Computed values

crystal & symmetry & system & method & remark & result \\
\hline
InGaZnO4 (amorphous) & - & In atom (with a share of the trapped electrons; neighbours O at 2.09, 2.11, 2.18 and 2.39 Å; nearest metal In at 2.68 Å; 4.05 Å from the defect) at interstitial H (charge -1; as a hydroxyl; nearest metals Ga at 2.5 Å, Zn at 2.7 Å, In at 3.0 Å, In at 3.2 Å and Zn at 3.6 Å) & r2SCAN meta-GGA & such values missed their lab check, which had only other elements; a learned potential made the glass; metals trap two of the electrons, and in HSE06 such forms are almost never as stable as charge +1; includes a lasting rearrangement of the glass & quadrupole coupling C_Q of ¹¹⁵In -295 MHz; field-gradient asymmetry η 0.78 \\
Al(CH3CH(CH2)CH3)2Cp adsorbate on the (110) face of NiAl terminated by aluminum and nickel & - & - & detailed balance with unit sticking on r²SCAN+rVV10//rev-vdW-DF2 & the same calculation in rev-vdW-DF2 missed its lab check on binding energies; some starts fell apart, so it may be short-lived & log10 of the desorption rate constant in s⁻¹ (200 °C) 5.4; log10 of the desorption rate constant in s⁻¹ (300 °C) 7.7; log10 of the desorption rate constant in s⁻¹ (400 °C) 9.4 \\
an interstitial O2 molecule in amorphous In-Zn oxide (In:Zn = 5:1) & - & at a site beside a void where it rests at charge 0 as a triplet O2 molecule, with O bonded to no metal, and O bonded to no metal, Fermi level at the conduction band minimum, against O2 gas & HSE06 hybrid DFT & a learned potential made the glass; not checked against measurements, and a related check on crystals missed; without dispersion; one site in one model; includes a lasting rearrangement of the glass & formation energy (charge -1) 0.78 eV \\
NiAs-type IrSn & P63/mmc & - & DFT (PBEsol) & not checked against measurements & electron-phonon coupling constant λ 0.337; transport electron-phonon coupling constant λ_tr (along a) 0.323; transport electron-phonon coupling constant λ_tr (along c) 0.399; logarithmic average phonon energy ω_log 9.38 meV \\
Na/Ga co-substituted wurtzite ZnO with cation-site fractions of 25% Na and 25% Ga & - & relaxed lattice parameters and positions (zero stress), one Zn24Na12Ga12O48 SQS, no configurational averaging & r2SCAN meta-GGA & not checked against measurements; the gap is narrow, which makes responses unsure & longitudinal sound speed along c at open circuit 5.94 km/s \\
substrate-free ZrO2 film with a thickness of 8 cation layers, cut parallel to the (101) plane of the polar Pca21 crystal & - & polar axis [001], positive face: F⁻ added, negative face: O → F, 1 each per 37 Å² & HSE06 on r²SCAN+rVV10 geometries & this method missed its lab check; the k-mesh can miss a band edge & ionisation energy (from the bulk band edge, polarization's positive face) 7.61 eV; ionisation energy (from the bulk band edge, polarization's negative face) 8.28 eV \\
bulk polar orthorhombic (Pca21) Hf0.5Zr0.5O2 & - & - & r²SCAN on r²SCAN+rVV10 geometries & not checked against measurements & energy relative to the bulk monoclinic (P21/c) phase 54.6 meV per cation \\
bare RuAl(110) & - & Cl atom (in Cl3Nb; bonded to Nb; Cl-Nb 2.31 Å) of reacted NbCl5 (split into Cl3Nb (on Al and Ru) and 2 × Cl (on Al and Ru)), coverage 1.00 per nm² & RPBE ΔSCF on r²SCAN+rVV10 geometries & not checked against measurements; other products may be lower & core-level Cl 2p3/2 binding-energy shift (relative to Cl bonded to Nb in gaseous NbCl5, the mean over its unlike such atoms, after adding the adsorbate-free surface's work function) -2.79 eV \\
aqueous half-reaction [Cu(C2H4N4)(H2O)5]²⁺ + e⁻ ⇌ [Cu(C2H4N4)(H2O)2]⁺ + 3 H2O & - & ligand, in any protonation state: 3-amino-1,2,4-triazole & r²SCAN-D4/SMD//B3LYP-D4 with 12 explicit outer waters & the method's mean absolute error on like measurements is 0.30 V; a structure keeps a stray imaginary mode & standard reduction potential vs SHE 0.18 V \\
formation of [TeO(HO2)2(OH)3]⁻ and H2O from [TeO(HO2)(OH)4]⁻ and H2O2 in aqueous media & - & ligand, in any protonation state: peroxide & ωB97M-V/SMD//B3LYP-D4 with 12 explicit outer waters & not checked against measurements, and ωB97M-V/SMD's mean absolute error on binding constants is 1.8 log units & log10 of the equilibrium constant at 25 °C 1.4; standard Gibbs energy of reaction at 25 °C -7.9 kJ/mol \\
F-terminated Si(100)-(2×1), one F per dimer atom & - & etch step (*Si)SiF3 + *Si-F → *Si + *Si + SiF4(g) (SiF4 leaving, with a neighbour's F; once the site has reacted with 2 F2), surface unit cell of 1.18 nm² & RPBE//r²SCAN+rVV10 & r2SCAN+rVV10 missed its lab check on desorption & reaction energy (to the separated products) -0.42 eV; desorption energy of the gaseous product -0.27 eV \\
In-Ga-Zn oxide (amorphous, 4:2:3 metal atomic ratio) & - & Ga atom (bonded to 4 O at 1.79 to 1.88 Å), defect-free quenched configuration #2 & LAK on r²SCAN geometries & such values missed their lab check; a learned potential made the glass & quadrupole coupling C_Q of ⁷¹Ga -19.0 MHz \\